trigonal Ca$_{2}$CN$_{2}$F$_{2}$ (P$\bar{3}$m1)
functional: HSE06+BSE
exciton binding energy (lowest direct state): 1.275 eV
refractive index at λ = 589 nm from the Bethe–Salpeter equation: 1.706

rhombohedral NaScS$_{2}$ (R3m)
functional: HSE06+BSE
exciton binding energy (lowest direct state): 0.518 eV
spectral position of the lowest-energy bright exciton: 3.058 eV
refractive index at λ = 589 nm from the Bethe–Salpeter equation: 2.727

monoclinic K$_{4}$H$_{2}$ClBr (P2/m), 4 GPa
functional: G0W0+BSE
exciton binding energy (lowest direct state): 1.090 eV
spectral position of the lowest-energy bright exciton: 5.992 eV
refractive index at λ = 589 nm from the Bethe–Salpeter equation: 1.699

KAgZrF6 (P312)
functional: HSE06+BSE
exciton binding energy (lowest direct state): 3.145 eV
spectral position of the lowest-energy bright exciton: 4.573 eV

rhombohedral NaLi$_{2}$BiI$_{6}$ (R3)
functional: HSE06+BSE
exciton binding energy (lowest direct state): 0.689 eV
spectral position of the lowest-energy bright exciton: 2.812 eV
refractive index at λ = 589 nm from the Bethe–Salpeter equation: 2.594

monoclinic Ca$_{4}$LaB$_{3}$O$_{10}$ (Cm)
functional: G0W0+BSE
remark: doubtful
exciton binding energy (lowest direct state): 0.822 eV
spectral position of the lowest-energy bright exciton: 6.117 eV
refractive index at λ = 589 nm from the Bethe–Salpeter equation: 1.764

CuBC4N4 (P-43m), +2.4% biaxial strain in the (111) plane
functional: HSE06+BSE
exciton binding energy (lowest direct state): 1.540 eV
spectral position of the lowest-energy bright exciton: 3.420 eV
refractive index at λ = 589 nm from the Bethe–Salpeter equation: 1.957

monoclinic CsCaInBr$_{2}$Cl$_{4}$ (C2)
functional: HSE06+BSE
exciton binding energy (lowest direct state): 1.694 eV
spectral position of the lowest-energy bright exciton: 3.591 eV
refractive index at λ = 589 nm from the Bethe–Salpeter equation: 1.830

tetragonal LuScAs$_{2}$O$_{8}$ (I$\bar{4}$)
functional: HSE06+BSE
remark: doubtful
exciton binding energy (lowest direct state): 0.719 eV
spectral position of the lowest-energy bright exciton: 5.351 eV
refractive index at λ = 589 nm from the Bethe–Salpeter equation: 2.058

orthorhombic SiO$_{2}$ (C222$_{1}$)
functional: HSE06+BSE
exciton binding energy (lowest direct state): 1.293 eV
refractive index at λ = 589 nm from the Bethe–Salpeter equation: 1.543
experiment: SiO2 (quartz, P3121): refractive index 1.54 (rounded); SiO2 (α-quartz, P3121): exciton binding energy 0.6 eV (single crystal, approximate, absorption edge minus first exciton peak)

rhombohedral CsNCO (R3m)
functional: HSE06+BSE
exciton binding energy (lowest direct state): 2.193 eV
spectral position of the lowest-energy bright exciton: 3.578 eV
refractive index at λ = 589 nm from the Bethe–Salpeter equation: 1.569

CaY2O4 (Fd-3m)
functional: HSE06+BSE
exciton binding energy (lowest direct state): 0.732 eV
refractive index at λ = 589 nm from the Bethe–Salpeter equation: 1.932

rhombohedral SiCl$_{3}$ (R$\bar{3}$)
functional: HSE06+BSE
exciton binding energy (lowest direct state): 2.273 eV
spectral position of the lowest-energy bright exciton: 4.306 eV
refractive index at λ = 589 nm from the Bethe–Salpeter equation: 1.738

tetragonal K$_{4}$H$_{3}$F (I4/mmm), 6 GPa
functional: HSE06+BSE
exciton binding energy (lowest direct state): 0.852 eV
spectral position of the lowest-energy bright exciton: 3.959 eV
refractive index at λ = 589 nm from the Bethe–Salpeter equation: 1.847

trigonal Y$_{2}$CN$_{2}$O$_{2}$ (P$\bar{3}$m1)
functional: HSE06+BSE
exciton binding energy (lowest direct state): 0.717 eV
refractive index at λ = 589 nm from the Bethe–Salpeter equation: 2.100

rhombohedral Na$_{2}$SiSeO$_{6}$ (R3), +2.25% biaxial strain parallel to (11$\bar{2}$0)
functional: G0W0+BSE
exciton binding energy (lowest direct state): 1.511 eV
spectral position of the lowest-energy bright exciton: 5.051 eV
refractive index at λ = 589 nm from the Bethe–Salpeter equation: 1.807